DFT results

formula & case & theory & remark & potential energy U, with U = 0 for the slab at rest and the projectile infinitely far away [eV] \\
\hline
Si0.5Ge0.5(100)-(2×1), with one Cl on each dimer atom & one impact of a neutral 25 eV Ne atom, incident along the normal, aimed at a point 0.1 Å from the highest Si atom, on a line that passes 0.64 Å from Cl 1.9 Å above the top and 0.10 Å from Si at the top, slab at 0 K, at the moment of the greatest force on the projectile & r2SCAN meta-GGA & not checked against measurements; one trajectory, not a mean & 13.34 \\
F-modified Si(100) (13.5 F nm⁻² added to the bare p(2×2) buckled-dimer reconstruction) & one impact of a neutral 5 eV H atom, θ = 0°, aim point 0.1 Å from the topmost Si atom, impact parameters 1.30 Å to F at 0.8 Å above the top and 1.50 Å to F at 0.6 Å above the top, T = 0 K, at peak force on the projectile & PBEsol on r2SCAN geometries & not checked against measurements; one trajectory, not a mean & 3.97 \\
initially bare monoclinic HfO2(-111), after adding 10.7 HF per nm² & one impact of a neutral 25 eV Ar atom, θ = 0°, aim point 0.1 Å from the topmost Hf atom, impact parameters 1.08 Å to F at 1.5 Å above the top and 1.79 Å to F at 0.9 Å above the top, T = 0 K, at peak force on the projectile & RPBE on r2SCAN geometries & not checked against measurements; one trajectory, not a mean & 12.15 \\
free sheet of graphene & one impact of a neutral 25 eV Cl atom, incident along the normal, on a line that passes 1.10 Å from C at the top and 1.11 Å from C at the top, slab at 0 K, at the moment of the greatest force on the projectile & r2SCAN+rVV10 on r2SCAN geometries & not checked against measurements; one trajectory, not a mean & 13.61 \\
amorphous SiO2 with 1.4 free OH per nm² & one impact of a neutral 25 eV Kr atom, incident along the normal, aimed at a point 0.1 Å from the highest Si atom, on a line that passes 1.28 Å from O at the top and 1.96 Å from H 0.1 Å above the top, slab at 0 K, at the moment of the greatest force on the projectile & PBEsol on r2SCAN geometries & not checked against measurements; one trajectory, not a mean; a learned potential made the glass & 10.22 \\
reconstructed amorphous Al$_{2}$O$_{3}$ with F & one impact of a neutral 25 eV Ar atom, perpendicular incidence, target point 0.1 Å from the highest Al, line 0.84 Å from F lying 1.3 Å above the top and 0.10 Å from Al lying at the top, substrate at 0 K, snapshot at the projectile's force maximum & r2SCAN+rVV10 on r2SCAN geometries & not checked against measurements; one trajectory, not a mean; a learned potential made the glass & 6.59 \\
OH/NH-terminated β-Si$_{3}$N$_{4}$(0001) (6.0 and 6.0 nm⁻², respectively) & one impact of a neutral 25 eV Ar atom, incident along the normal, on a line that passes 1.51 Å from H 1.1 Å above the top and 0.44 Å from H 0.5 Å above the top, slab at 0 K, at the moment of the greatest force on the projectile & r2SCAN+rVV10 on r2SCAN geometries & not checked against measurements; one trajectory, not a mean & 9.71 \\